Simulation summary

Calculations on a surface Zr atom (bonded to 6 O, and to F of the adsorbate; 1.5 Å below the adsorbate-free surface's top heavy atom) beside reacted XeF2 (split into Xe (with no bond to the surface) and 2 × F (on Zr)) on hydroxylated monoclinic ZrO2(-111), with 4.5 bridging OH per nm² (coverage 0.75 per nm²) with r²SCAN on r²SCAN+rVV10 geometries (remark: other products may be lower) yield a ground-state q$_{Bader}$(Zr) of 2.69 e and a Zr Bader charge (core-hole state, incl. hole charge) of 2.76 e.